Computed values

r²SCAN, with independent particles gives HfAu (P4/nmm) a k_film(365 nm) of 3.09 and a n (film, λ = 365 nm) of 2.39.

r²SCAN, with independent particles gives Pm2Se5 (Cmcm, #63) a k_film(365 nm) of 0.91 and a n (film, λ = 365 nm) of 2.53.

r²SCAN, with independent particles gives PrRh2P (Cmcm, #63) a k_film(365 nm) of 2.53 and a n (film, λ = 365 nm) of 2.43.

r²SCAN, with independent particles predicts that Mg5Ga2 (Ibam) has a k_film(365 nm) of 3.86 and a n (film, λ = 365 nm) of 1.02.

r²SCAN, with independent particles gives ScPtAl (P63/mmc) a k_film(365 nm) of 2.29 and a n (film, λ = 365 nm) of 2.23.

r²SCAN+rVV10, with independent particles predicts that 4H(a)-TaSe2 has a k_film(365 nm) of 1.15 and a n (film, λ = 365 nm) of 3.15.

r²SCAN, with independent particles gives Fe3Pt4Ga (Pmmm, #47) a k_film(365 nm) of 3.06 and a n (film, λ = 365 nm) of 2.45.

r²SCAN, with independent particles predicts that HfMn6Ge6 (P6/mmm, #191) has a k_film(365 nm) of 2.49 and a n (film, λ = 365 nm) of 3.09.

r²SCAN, with independent particles predicts that La2O (P4/mmm) has a k_film(365 nm) of 2.07 and a n (film, λ = 365 nm) of 1.00.

r²SCAN, with independent particles predicts that TbCuAsH (P4/nmm, #129) has a k_film(365 nm) of 2.02 and a n (film, λ = 365 nm) of 2.93.

r²SCAN, with independent particles predicts that Sc4SbS3 (P6_3/mmc, #194) has a k_film(365 nm) of 1.23 and a n (film, λ = 365 nm) of 1.90.

r²SCAN with the gap of HSE06, with independent particles gives Sr3LaNb3O12 (R3, #146) a k_film(365 nm) of 0.00 and a n (film, λ = 365 nm) of 2.26.

r²SCAN with the gap of HSE06, with independent particles gives Y5Re2O12 (C2/m, #12) a k_film(365 nm) of 0.18 and a n (film, λ = 365 nm) of 1.64.

r²SCAN, with independent particles gives Ho4AsS3 (Pm-3m, #221) a k_film(365 nm) of 0.78 and a n (film, λ = 365 nm) of 2.18.

r²SCAN, with independent particles predicts that Dy5P4S (I4/m, #87) has a k_film(365 nm) of 1.47 and a n (film, λ = 365 nm) of 2.86.

r²SCAN, with independent particles gives FeCo4Al (C2/m) a k_film(365 nm) of 2.94 and a n (film, λ = 365 nm) of 2.34.

r²SCAN, with independent particles predicts that Sc5O2 (C2/c, #15) has a k_film(365 nm) of 1.77 and a n (film, λ = 365 nm) of 2.11.

r²SCAN, with independent particles gives SrPdCu (Pnma, #62) a k_film(365 nm) of 2.37 and a n (film, λ = 365 nm) of 2.05.

r²SCAN, with independent particles predicts that Hf2CS MAX phase (P6_3/mmc, #194) has a k_film(365 nm) of 1.79 and a n (film, λ = 365 nm) of 2.37.

r²SCAN+rVV10, with independent particles predicts that FeCo3Ge (Cmcm, #63) has a k_film(365 nm) of 2.79 and a n (film, λ = 365 nm) of 2.43.

r²SCAN+rVV10, with independent particles predicts that MgRhP (Pnma, #62) has a k_film(365 nm) of 1.86 and a n (film, λ = 365 nm) of 2.65.

r²SCAN with the gap of HSE06, with independent particles predicts that YWB4 (Pbam, #55) has a k_film(365 nm) of 2.54 and a n (film, λ = 365 nm) of 3.07.

r²SCAN, with independent particles gives PdAg4 (C2/m) a k_film(365 nm) of 2.12 and a n (film, λ = 365 nm) of 1.24.

r²SCAN, with independent particles predicts that Y5SnSe4 (I4/m, #87) has a k_film(365 nm) of 1.43 and a n (film, λ = 365 nm) of 2.08.

r²SCAN, with independent particles predicts that Zr2CO (R-3m, #166) has a k_film(365 nm) of 1.14 and a n (film, λ = 365 nm) of 1.72.

r²SCAN, with independent particles predicts that IrAu7 (Fm-3m) has a k_film(365 nm) of 2.40 and a n (film, λ = 365 nm) of 1.57.

r²SCAN, with independent particles gives CaMg3Au2 (Pmc21) a k_film(365 nm) of 2.67 and a n (film, λ = 365 nm) of 0.75.

r²SCAN, with independent particles gives Zr2SnN (P6_3/mmc, #194) a k_film(365 nm) of 2.56 and a n (film, λ = 365 nm) of 2.13.

r²SCAN, with independent particles gives Ta2CN (P4/mmm, #123) a k_film(365 nm) of 1.62 and a n (film, λ = 365 nm) of 1.35.

r²SCAN+rVV10, with independent particles predicts that CuTi4Se8 (F-43m, #216) has a k_film(365 nm) of 1.48 and a n (film, λ = 365 nm) of 2.90.

r²SCAN, with independent particles gives CuAuSe3 (C2/c) a k_film(365 nm) of 1.27 and a n (film, λ = 365 nm) of 2.55.

r²SCAN, with independent particles gives LaPd2Ga3 (P6/mmm, #191) a k_film(365 nm) of 2.02 and a n (film, λ = 365 nm) of 2.20.